First-principles data

* (0001)-oriented Fe<sub>6</sub>Ge<sub>4</sub>Sc surface (#166), top layer half a plane of ScGe<sub>2</sub>, then 3 Fe: DFT-r2SCAN work function 4.2 eV
* Si3N4, Ar migration by the interstitial mechanism, β-phase, charge 0: DFT-HSE06 (remark: this method missed its lab check) E<sub>m</sub> along [0 0 1] 0.05 eV
* HgMg<sub>4</sub>S<sub>5</sub> (#160), interstitial S, at the allowed chemical potentials that minimize its formation energy: r2SCAN with HSE06 band edges charge-state +2 formation energy (E<sub>F</sub> at the VB maximum) 0.65 eV, charge-state +1 formation energy (E<sub>F</sub> at the VB maximum) 1.32 eV, charge-state 0 formation energy (E<sub>F</sub> at the VB maximum) 1.34 eV, charge-state -2 formation energy (E<sub>F</sub> at the VB maximum) 6.12 eV
* wurtzite-stannite Cu<sub>2</sub>MgS<sub>4</sub>Si, H interstitial, at the allowed chemical potentials that minimize its formation energy: r2SCAN with HSE06 band edges charge-state +1 formation energy (E<sub>F</sub> at the VB maximum) 0.84 eV, charge-state -1 formation energy (E<sub>F</sub> at the VB maximum) 3.35 eV
* Zr0.75V0.25O2 (P21/c), random alloy: DFT-r2SCAN formation enthalpy -3.4 eV/atom
* GaS<sub>5</sub>ScSr<sub>2</sub> (#36), Pm-for-Sr substitution, 4a position (0, 0.13, 0.36), optimal growth conditions for forming this defect: r2SCAN with HSE06 band edges (remark: further charges may be stable) energy of defect formation with the Fermi level at the gap centre -0.47 eV
* Hf3Nb2Ga3 (P63/mcm), (0001) surface, ending in half a plane of Nb over Hf3Ga3: DFT-r2SCAN direction-averaged surface stress (tensile positive) 1.0 N/m
* SrCaSn2O6 (Pmn21), (010) surface, ending in 2 O over Ca, from the bulk band edges: DFT-HSE06 IP 7.9 eV
* 3R-CuLaO<sub>2</sub>, Cu vacancy, at the allowed chemical potentials that minimize its formation energy: r2SCAN with HSE06 band edges (remark: further charges may be stable) energy of defect formation with the Fermi level at the gap centre 0.79 eV
* AlZrSbO6 (P42nm), (100) surface, ending in 3 O over AlZrSb: DFT-r2SCAN direction-averaged surface stress (tensile positive) 1.1 N/m
* Dy3SnC (Pm-3m), (110) surface, ending in half a plane of Dy over DySnC: DFT-r2SCAN direction-averaged surface stress (tensile positive) 1.5 N/m
* Ba5SnTe6 (C2/m), In on Sn's site, in the growth that favours it most: r2SCAN+rVV10 with HSE06 band edges energy of defect formation with the Fermi level at the gap centre 0.55 eV
* Na2PbI4 (Cmmm), interstitial I: r2SCAN+rVV10 with HSE06 band edges E(0/+) - E<sub>VBM</sub> 1.28 eV, E<sub>CBM</sub> - E(0/+) 2.29 eV, E(-/0) - E<sub>VBM</sub> 2.19 eV, E<sub>CBM</sub> - E(-/0) 1.38 eV
* (10-10)-oriented MgO<sub>6</sub>RhTe surface (#163), top layer TeO<sub>2</sub> (out of RhTeO<sub>4</sub>), then RhO<sub>2</sub> (out of RhTeO<sub>4</sub>) and Mg<sub>2</sub>O<sub>4</sub>: DFT-r2SCAN work function 5.7 eV
* (110)-oriented AlFe<sub>2</sub>V surface (#225), top layer AlFe2V, then AlFe2V, from the bulk band edges: DFT-r2SCAN IP 4.8 eV
* O<sub>2</sub>Ti (#136), Hf hopping between interstitial positions, rutile, q=+4: DFT-r2SCAN (remark: In r2SCAN a form with the displaced host atom further from the guest, or the host further rearranged, lies up to 0.6 eV below the lowest compact form) E<sub>m</sub> along [0 0 1] 1.37 eV, upper-bound estimate of the three-dimensional migration energy barrier 1.41 eV
* inverse spinel O<sub>4</sub>SnZn<sub>2</sub> (#74): DFT-r2SCAN energy above hull (E<sub>hull</sub>) 19 meV atom⁻¹, atomization energy per atom 4.23 eV/atom, ρ<sub>calc</sub> 6.42 g/cc, ΔH<sub>f</sub> (incl. SOC) -1.714 eV/atom; vs observed: O4SnZn2 (spinel, Fd-3m): density 6.393 g/cm³ (X-ray density)
* HfO<sub>4</sub>Zr (#7), defect pair of an Al-for-Hf substitution and a La-for-Hf substitution, alloy with ordered site occupancy: DFT-r2SCAN E<sub>bind</sub> for (Al<sub>Hf</sub>–La<sub>Hf</sub>)′′ from Al<sub>Hf</sub>′ + La<sub>Hf</sub>′ (positive = bound) 0.21 eV
* Al<sub>2</sub>O<sub>3</sub> (#12), Sn hopping between interstitial positions, θ-phase, q=0: DFT-r2SCAN E<sub>m</sub> along [0 1 0] 0.49 eV, upper limit of the migration energy within the (1 0 -1) plane 3.16 eV, upper-bound estimate of the three-dimensional migration energy barrier 3.27 eV
* RbYO2 (R-3m), C on O's site: r2SCAN with HSE06 band edges (remark: further charges may be stable) photoluminescence linewidth at 300 K for recombination of a conduction-band electron with the defect in charge state +1 0.54 eV
* GaInO<sub>4</sub>Zn (#10), defect pair of a N-for-O substitution and a Si-for-Ga substitution, alloy with ordered site occupancy: PBE0 E<sub>bind</sub> for (N<sub>O</sub>–Si<sub>Ga</sub>)<sup>•</sup> from N<sub>O</sub><sup>×</sup> + Si<sub>Ga</sub><sup>•</sup> (positive = bound) 0.02 eV, E<sub>bind</sub> for (N<sub>O</sub>–Si<sub>Ga</sub>)<sup>×</sup> from N<sub>O</sub>′ + Si<sub>Ga</sub><sup>•</sup> (positive = bound) 0.64 eV
* beta-MnO2 (P42/mnm): r2SCAN+U net magnetic moment μ 0.0 μ_B/atom
* C17H16N2 (P-1), H vacancy, site 2i at 0.44 0.54 0.37, in equilibrium with the phases into which the crystal would decompose: r2SCAN+rVV10 with HSE06 band edges charge-state +1 formation energy (E<sub>F</sub> at the VB maximum) 0.59 eV, charge-state 0 formation energy (E<sub>F</sub> at the VB maximum) 1.66 eV, charge-state -1 formation energy (E<sub>F</sub> at the VB maximum) 5.45 eV
* stannite CuZn2InS4 (I-42m), In on Zn's site, in the growth that favours it most: r2SCAN with HSE06 band edges charge-state +1 formation energy (E<sub>F</sub> at the VB maximum) -0.91 eV, charge-state 0 formation energy (E<sub>F</sub> at the VB maximum) 1.10 eV, charge-state -1 formation energy (E<sub>F</sub> at the VB maximum) 3.36 eV